According to PBEsol, a Ni interstitial defect (Niᵢ) in zincblende GaAs (neutral) (remark: rough, as an atom is too loosely held to be harmonic) has a k_stretch(Ni–As) for the 3 nearest As atoms of 3.2 eV/Å² and a k_stretch(Ni–Ga) for the 3 nearest Ga atoms of 2.8 eV/Å².